DFT results

Compound  Space group  System  Functional  Remark  Result
Ca₃ZnO  Pm3̄m  (110) face  DFT (r2SCAN)  -  surface energy σ 0.73 J/m²
BaAl₂GeS₆  P1  -  hybrid DFT (HSE06)  -  calculated E_g 3.94 eV
ScRuGe  P6̄2m  (0001) face  DFT (r2SCAN)  -  surface energy σ 2.00 J/m²
Ca₄YSe₅  R3̄m  -  DFT (r2SCAN)  -  E_f -2.25 eV/atom
LiFeAlH₆  R3  (011̄2) face, spin polarisation off  DFT (r2SCAN)  may be polar  surface energy σ 0.99 J/m²
PtAg₂  P3̄m1  -  OFR2  -  average volume per atom 16.0 Å³ per atom
Hf₃ZrC₄  Pm3̄m  -  DFT (r2SCAN)  -  calculated density 11.08 g/cm^3; decomposition energy (negative if stable) 4 meV/atom; cohesive energy (E_coh) 7.97 eV/atom; electronic density of states at the Fermi level N(E_F) 0.12 per eV per atom
TaFeGe  Pnma  (013) face, spin polarisation off  DFT (PBEsol)  -  surface energy σ 2.42 J/m²